CSi (F4̄3m, No. 216), substitutional Sc on the Si site at the Si-core 30° Shockley partial, Burgers vector 1/6⟨112⟩, line along ⟨110⟩, glide plane (111), core structure: glide set, with its core atoms paired along the line, one defect per 12.3 Å of line by HSE06 on r2SCAN geometries (remark: the same calculation in r2SCAN missed its lab check in Si) → binding energy to the dislocation (positive if they attract, Fermi level at mid-gap, charge +1 at the core and -1 in the bulk) 1.79 eV, binding energy to the dislocation (positive if they attract, charge -1) 1.17 eV